Calculated properties

[LAK on r2SCAN geometries] a-Ga-Zn-O (cation ratio Ga:Zn = 1:1), Ga atom (bonded to 5 O at 1.89 to 2.10 Å), defect-free quenched configuration #4 (remark: such values missed their lab check; a learned potential made the glass): ⁷¹Ga quadrupolar coupling constant C_Q = -20.3 MHz
[r2SCAN with semicore states] a-Ga-Zn-O (cation ratio Ga:Zn = 5:1), Ga atom (bonded to 4 O at 1.83 to 1.89 Å) (the higher in coupling of 2 such), defect-free quenched configuration #3 (remark: such values missed their lab check; a learned potential made the glass): ⁷¹Ga quadrupolar coupling constant C_Q = 25.3 MHz
[DFT (r2SCAN)] a-In-Ga-O (cation ratio In:Ga = 1:5), Ga atom (neighbours O at 1.94, 1.94, 1.97, 2.00 and 2.26 Å; H at 1.65 Å; nearest metal Ga at 2.89 Å; 1.65 Å from the defect) at interstitial H (charge -1; as H on metal; nearest metals Ga at 1.6 Å, Ga at 1.7 Å, Ga at 2.7 Å, Ga at 3.1 Å and Ga at 3.1 Å) (remark: such values missed their lab check; a learned potential made the glass; usually not the lowest form at this charge; the sign means little, as η is near 1): ⁷¹Ga quadrupolar coupling constant C_Q = 10.0 MHz, quadrupolar asymmetry parameter ηQ = 0.89
[LAK on r2SCAN geometries] amorphous-phase Ga2O3, Ga atom (bonded to 5 O; 3.77 Å from the defect) at interstitial H (charge -1; as a hydroxyl; nearest metals Ga at 2.4 Å, Ga at 2.6 Å, Ga at 3.0 Å, Ga at 3.4 Å and Ga at 3.4 Å) (remark: such values missed their lab check; a learned potential made the glass; metals trap two of the electrons; includes a lasting rearrangement of the glass): ⁷¹Ga quadrupolar coupling constant C_Q = -28.4 MHz
[HSE06 on r2SCAN geometries] amorphous-phase InGaZnO4, Ga atom (neighbours O at 1.89, 1.91, 1.94 and 1.99 Å; H at 1.67 Å; nearest metal Ga at 2.88 Å; 1.67 Å from the defect) at interstitial H (charge -1; as H on metal; nearest metals Ga at 1.7 Å, Zn at 1.7 Å, Zn at 2.7 Å, Ga at 3.3 Å and Ga at 3.3 Å) (remark: such values missed their lab check; a learned potential made the glass; usually not the lowest form at this charge; includes a lasting rearrangement of the glass): ⁷¹Ga quadrupolar coupling constant C_Q = 18.1 MHz, quadrupolar asymmetry parameter ηQ = 0.35
[HSE06 on r2SCAN geometries] a-InGaZnO (In:Ga:Zn = 1:3:2), Ga atom (bonded to 5 O; 2.91 Å from the defect) at interstitial H (charge -1; as a hydroxyl; nearest metals Zn at 2.7 Å, Ga at 2.7 Å, Ga at 2.9 Å, In at 2.9 Å and Ga at 3.2 Å) (remark: such values missed their lab check; a learned potential made the glass; metals trap two of the electrons, and in HSE06 such forms are almost never as stable as charge +1): ⁷¹Ga quadrupolar coupling constant C_Q = 9.4 MHz
[HSE06 on r2SCAN geometries] amorphous In-Ga oxide (In:Ga = 1:2), Ga atom (bonded to 5 O; 2.40 Å from the defect) at interstitial H (charge -1; as a hydroxyl; nearest metals Ga at 2.4 Å, Ga at 2.4 Å, Ga at 2.5 Å, In at 2.6 Å and Ga at 3.1 Å) (remark: such values missed their lab check; a learned potential made the glass; metals trap two of the electrons, and in HSE06 such forms are almost never as stable as charge +1; includes a lasting rearrangement of the glass; the sign means little, as η is near 1): ⁷¹Ga quadrupolar coupling constant C_Q = -17.5 MHz
[LAK on r2SCAN geometries] a-InGaZnO (In:Ga:Zn = 3:2:1), Ga atom (bonded to 4 O at 1.85 to 1.91 Å), defect-free quenched configuration #6 (remark: such values missed their lab check; a learned potential made the glass): ⁷¹Ga quadrupolar coupling constant C_Q = 18.6 MHz
[LAK on r2SCAN geometries] a-InGaZnO (In:Ga:Zn = 1:1:4), Ga atom (bonded to 5 O; 3.82 Å from the defect) at an O vacancy with one H 3.4 Å away (charge -1; as H on metal; the missing O was bonded to 1 Ga and 2 Zn; the metals nearest to the vacant site are Zn at 1.6 Å, Zn at 1.7 Å, Zn at 2.1 Å, Zn at 2.2 Å and Zn at 3.3 Å) (remark: such values missed their lab check; a learned potential made the glass; it may ionize in a larger cell; metals trap two of the electrons, and in HSE06 such forms are almost never as stable as charge +1; includes a lasting rearrangement of the glass): ⁷¹Ga quadrupolar coupling constant C_Q = 11.2 MHz
[HSE06 on r2SCAN geometries] a-InGaZnO (In:Ga:Zn = 1:4:1), Ga atom (bonded to 4 O; 3.54 Å from the defect) at an O vacancy holding one H (charge +1; as H on metal; the missing O was bonded to 1 In and 3 Ga; nearest metals Ga at 1.9 Å, Ga at 2.1 Å, Ga at 2.5 Å, In at 2.5 Å and Ga at 3.2 Å) (remark: such values missed their lab check; a learned potential made the glass): ⁷¹Ga quadrupolar coupling constant C_Q = 13.9 MHz
[HSE06 on r2SCAN geometries] a-In-Ga-O (cation ratio In:Ga = 2:1), Ga atom (bonded to 4 O; 3.25 Å from the defect) at an O vacancy holding two H (charge +2; as one H on metal and a hydroxyl; the missing O was bonded to 2 In and 2 Ga; nearest metals Ga at 1.8 Å, Ga at 1.9 Å, In at 2.7 Å, In at 3.2 Å and Ga at 3.5 Å) (remark: such values missed their lab check; a learned potential made the glass; includes a lasting rearrangement of the glass): ⁷¹Ga quadrupolar coupling constant C_Q = 19.2 MHz